Simulation summary

crystal, space group, system, functional, result
VScO4, P2/c, -, HSE06 hybrid DFT, mean distance from the Sc site to its 6 nearest neighbours 2.191 Å
NaSr2LaSe4, P2/m, -0.5% biaxial strain in the (001) plane, HSE06 hybrid DFT, theoretical band gap 2.3 eV
AlGaInAs3, P63mc, -, r2SCAN meta-GGA, volume 25 Å³/atom
GaRbPH, P3m1, -, HSE06 hybrid DFT, theoretical smallest direct gap 2.580 eV
SbO2At, Cmcm, ε_biax = -1% in the (001) plane, r²SCAN+D3(BJ), longest distance from Sb to its first shell of neighbours 2.118 Å; strain normal to the (001) plane 0.490 %
BaB2HfO6, R-3, -, PET-MAD-S 1.6 (machine-learned potential), lowest optical phonon at the zone centre (negative if imaginary) 69.49 cm⁻¹
BiTaO4, I41/a, -, PET-MAD-S 1.6 (machine-learned potential), lowest optical phonon at the zone centre (negative if imaginary) 56.05 cm⁻¹
AlMgAu6, Fm-3m, -, GGA-PBEsol, density of states within about 0.2 eV of the Fermi level 0.304 states/eV per atom